{"formula": "AgCu4Pt3", "sg": "Pmmm", "xc": "r2SCAN", "remark": "with spin-orbit coupling", "energy above the convex hull of competing phases [meV per atom]": 85}
{"formula": "MgO6Pb2U", "sg": "P2_1/c", "xc": "r2SCAN", "remark": "with spin-orbit coupling", "energy above the convex hull of competing phases [meV per atom]": 41}
{"formula": "AuO2Sr", "sg": "C2/m", "xc": "PBE0", "remark": "with spin-orbit coupling", "energy above the convex hull of competing phases [meV per atom]": 52}
{"formula": "Ti2NbBi", "sg": "P42/mmc", "xc": "r2SCAN", "remark": "with spin-orbit coupling", "energy above the convex hull of competing phases [meV per atom]": 87}
{"formula": "O6PbSnTi2", "sg": "Amm2", "xc": "r2SCAN", "remark": "with spin-orbit coupling", "energy above the convex hull of competing phases [meV per atom]": 60}
{"formula": "CuLiTe3Zr", "sg": "C2/m", "xc": "B3LYP", "remark": "with spin-orbit coupling", "energy above the convex hull of competing phases [meV per atom]": 33}
{"formula": "tritin tetroxide", "sg": "P4_2/mbc", "xc": "r2SCAN", "remark": "with spin-orbit coupling", "energy above the convex hull of competing phases [meV per atom]": 42}
{"formula": "TlSe-type In0.5Ga0.5Te", "xc": "r2SCAN+rVV10", "remark": "with spin-orbit coupling", "energy above the convex hull of competing phases [meV per atom]": 82}
{"formula": "FeRh4Si2", "sg": "R-3m", "xc": "r2SCAN", "energy above the convex hull of competing phases [meV per atom]": -1}
{"formula": "Hf3C2O", "sg": "Immm", "xc": "r2SCAN", "remark": "with spin-orbit coupling", "energy above the convex hull of competing phases [meV per atom]": 51}
{"formula": "tin tungstate", "sg": "P2_13", "xc": "r2SCAN", "remark": "with spin-orbit coupling", "energy above the convex hull of competing phases [meV per atom]": 32}
{"formula": "Ge2PtTm", "sg": "Immm", "xc": "r2SCAN", "remark": "with spin-orbit coupling", "energy above the convex hull of competing phases [meV per atom]": 41}